{"compound": "ordered GaP0.5As0.5", "system": "film with its surfaces parallel to the (110) planes, about 10 Å thick, with Sb for the outermost As", "method": "DFT-HSE06", "theoretical energy band gap [eV]": 1.19}
{"compound": "Ta3Nb2Au", "space_group": "P4/mmm, #123", "system": "(110) face, 9.4 Å film", "method": "DFT-PBEsol", "electronic density of states near the Fermi level (within about 0.2 eV) [states/eV per atom]": 1.143}
{"compound": "NiTe", "space_group": "R3m", "system": "sheet, 2 layers", "method": "r²SCAN+rVV10+SOC", "electronic density of states near the Fermi level (within about 0.2 eV) [states/eV per atom]": 0.732}
{"compound": "Cd7ZnSe8", "space_group": "Cm", "method": "DFT-HSE06", "theoretical max. energy gap near EF [eV]": 1.565, "theoretical energy of the lowest unoccupied state relative to the highest occupied state [eV]": 1.565}